## AsGaIn≡As• centre near the interface of Al2O3 on As-terminated In0.5Ga0.5As(001), 1.4 Å into the In0.5Ga0.5As from interface 2, the lower As-terminated (001) face of In0.5Ga0.5As against Al2O3, total charge 0, reaction: among the atoms of As-H + HCl, a step that breaks As-H, As-H and Ga-As and forms As-As and H-H
HISS results
remark: one path at one site in one model; a more direct path may be much lower; not checked against measurements
E(TS) w.r.t. isolated passivated site (q = 0) + gas-phase HCl: 1.49 eV